With r²SCAN+U, we obtain for copper pyrovanadate (Cu2V2O7) (space group No. 12) a net magnetic moment of 0.0 μB/atom.
Calculations on Y4BiTe2Se (space group No. 10) with r²SCAN+rVV10 yield a bulk modulus of 68 GPa.
With r²SCAN+rVV10, we obtain for C5H8BrCuF2NO2 (space group No. 11) a bulk modulus of 25 GPa.
With DFT (r2SCAN), we obtain for ZrFe2Si2 (space group No. 139) (remark: With all its spins parallel, the crystal lies 14 meV per spin above this order in r2SCAN, which is far less than in the model. So its spins don't follow the model, and none of these values can be relied on) a mean spins with what they induce (Fe) of 2.5 μB.
Calculations on C17H16HgO2S2 (space group P21) with r²SCAN+rVV10 yield an energy above hull of 212 meV/atom, a cohesive energy of 4.84 eV/atom, a density of 2.23 g/cm³ and a formation energy with spin-orbit coupling of -0.072 eV/atom.
With r²SCAN+rVV10, we obtain for Bi2MnS4 (space group Fd-3m) a volume of 25 Å³/atom.
With DFT (r2SCAN), we obtain for Hf2TaNbC4 (space group No. 10) a field gradient Vzz (Ta) of -5.29 ×10²¹ V/m², a field gradient's asymmetry (Ta) of 0.14, a quadrupole coupling size (Ta) of 406 MHz, a highest NQR line (Ta) of 86.8 MHz, a field gradient Vzz (Nb) of -2.30 ×10²¹ V/m² and a field gradient's asymmetry (Nb) of 0.03.
Calculations on La3Cu3As4 (space group I-43d) with DFT (r2SCAN) yield a formation energy of -1.0 eV/atom.
Calculations on LaYBiAs (space group R3m) with r²SCAN+rVV10 yield an electrons per atom (filled shells, Bi 6p) of 3.8, a band centre from the Fermi level (filled shells, Bi 6p) of -1.75 eV, an electrons per atom (filled shells, As 4s) of 1.5, a band centre from the Fermi level (filled shells, As 4s) of -10.27 eV, an electrons per atom (filled shells, As 4p) of 3.9 and a band centre from the Fermi level (filled shells, As 4p) of -2.32 eV.
With DFT (r2SCAN), we obtain for the 193Ir Mössbauer spectrum of Y4IrAl (space group F-43m) an isomer shift against Ir metal (Ir) of 2.63 mm/s.
Calculations on BaPd2SnP (space group No. 129) with DFT (r2SCAN) yield a mean Bader basin volume (Ba) of 24.1 Å³, a mean Bader basin volume (Pd) of 20.4 Å³, a mean Bader basin volume (Sn) of 23.2 Å³ and a mean Bader basin volume (P) of 19.5 Å³.
Calculations on LaRu2SbN (space group Cmcm) with DFT (r2SCAN) yield an elastic constant (C44) of 48.0 GPa, an elastic constant (C55) of 75.9 GPa and an elastic constant (C66) of 50.3 GPa.
Calculations on Hg2GeS4 (space group I-4) with DFT (r2SCAN) yield a volume of 24 Å³/atom.
With r²SCAN shifted to the HSE06 gap, we obtain for potassium tetrafluorocuprate(II) (K2CuF4) (space group No. 64) a refractive index at 589 nm (along a) of 1.44, a refractive index at 589 nm (along b) of 1.55 and a refractive index at 589 nm (along c) of 1.55.
Calculations on RbTl4Br5 (space group Immm) with r²SCAN+rVV10 yield a field gradient Vzz (Rb) of 1.03 ×10²¹ V/m², a field gradient's asymmetry (Rb) of 0.98, a quadrupole coupling size (Rb) of 3.31 MHz and a highest NQR line (Rb) of 1.90 MHz.
With DFT (r2SCAN), we obtain for Sr2Cu2AsP (space group No. 187) an absorption of a small sphere in water (400 to 700 nm) of 9.9 μm²/μm³ and an absorption of a small sphere in water (700 to 1350 nm) of 0.31 μm²/μm³.